r2SCAN ΔSCF on r2SCAN+rVV10 geometries predicts that a surface Zn atom (bonded to 2 O and 2 F, and to Cl of the adsorbate; 2.6 Å below the adsorbate-free surface's top heavy atom) beside reacted TiCl4 (split into Cl3Ti (on F, O and Zn) and Cl (on Zn)) on fluorinated wurtzite ZnO(10-10), with 11.9 F per nm² (coverage 0.75 per nm²) (remark: its lab check passed, but had no case like this; the surface is metastable, as it has a lower form; its calibration, in a metal, may not carry over; other products may be lower) has a Zn 2p3/2 binding energy (referenced to the vacuum level of the adsorbate-free surface, calibrated to one measured line) of 1028.73 eV.